Computed values

| Crystal | Symmetry | Method | Result |
|---|---|---|---|
| orthorhombic YCo2Ge4 | Pnma | r²SCAN | nearest neighbours (Co–Ge) 2.38 Å; nearest neighbours (Y–Ge) 2.86 Å |
| tetragonal YSc4 | I4/mmm | r²SCAN | nearest neighbours (Sc–Sc) 3.23 Å; nearest neighbours (Y–Y) 3.44 Å |
| YCu2Zn2 | I4/mmm | r²SCAN | nearest neighbours (Cu–Cu) 2.39 Å; nearest neighbours (Cu–Zn) 2.48 Å; nearest neighbours (Y–Cu) 3.01 Å |
| Hf2Co12Si7 | P-6 | r²SCAN | nearest neighbours (Co–Si) 2.18 Å; nearest neighbours (Hf–Si) 2.81 Å |
| monoclinic Hf2PtCu | P2_1/m | r²SCAN | nearest neighbours (Pt–Cu) 2.72 Å; nearest neighbours (Hf–Cu) 2.74 Å; nearest neighbours (Hf–Pt) 2.75 Å |
| rhombohedral Ca3Pd4 | R-3 | r²SCAN | nearest neighbours (Ca–Pd) 2.86 Å; nearest neighbours (Pd–Pd) 2.88 Å |
| tetragonal Y3ZrRh4 | P4/mmm | r²SCAN | nearest neighbours (Zr–Rh) 2.81 Å; nearest neighbours (Y–Rh) 2.93 Å |
| cubic Mg6Sn2N | Fm-3m | r²SCAN | nearest neighbours (Mg–N) 2.14 Å; nearest neighbours (Mg–Sn) 3.12 Å |
| tetragonal SrMg2PtZn | I4mm | r²SCAN | nearest neighbours (Pt–Zn) 2.53 Å; nearest neighbours (Mg–Pt) 2.69 Å; nearest neighbours (Sr–Pt) 3.34 Å |
| hexagonal LaAu3(CN)6·3H2O | P6_3/mcm | r²SCAN+rVV10 | nearest neighbours (O–H) 0.97 Å; nearest neighbours (C–N) 1.16 Å; nearest neighbours (Au–C) 1.98 Å; nearest neighbours (La–O) 2.49 Å |
| orthorhombic Ce3AuS6 | Cmc2_1 | r²SCAN | nearest neighbours (Au–S) 2.42 Å; nearest neighbours (Ce–S) 2.73 Å |
| orthorhombic WCr5 | Cmmm | r²SCAN | nearest neighbours (Cr–Cr) 2.55 Å; nearest neighbours (W–Cr) 2.58 Å |